DFT results

## La3Rh4Ge4 (Immm), r2SCAN structure, axes a < b < c
r2SCAN with spin–orbit coupling + Boltzmann transport with a constant mean free path results
remark: the same calculation in r2SCAN missed its lab check; so anisotropic that a polycrystal's value can lie far from the mean
apparent carrier density from the size of the mean Hall coefficient at 295 K: 3.06 ×10²² cm⁻³
Hall mobility at 295 K per nm of mean free path: 0.865 cm²/(V s)

## S3Ta (C2/m, No. 12), structure optimized with r2SCAN, axes chosen so that a > c > b
PBEsol + Boltzmann transport with a constant mean free path results
remark: the same calculation in r2SCAN missed its lab check; without dispersion, so weakly bound layers or chains may lie too far apart; the mean Hall coefficient's sign depends on the scattering that is assumed; may not be converged; so anisotropic that a polycrystal's value can lie far from the mean; numerically unsure, as it hardly conducts in one direction
apparent carrier density from the size of the mean Hall coefficient at 295 K: 0.603 ×10²² cm⁻³